{"compound": "Ti2S3Se", "space_group": "P3m1, #156", "method": "vdW-DF2", "formation energy [eV/atom]": -1.24}